Computed values

Q: What does DFT (PBEsol) give for the band of the symmetric C-H stretch of CH3 bonded to Si (2 modes per cell) at the reacting site after the step O-H* + SiMe3Cl → O-SiMe2Cl* + CH4 on amorphous SiO2 with 4.1 OH/nm² (simulation cell of 1.5 nm²) (remark: one small patch, and a learned potential made the glass; the product may have lower forms)?
A: The mean length of the stretching bonds is 1.103 Å.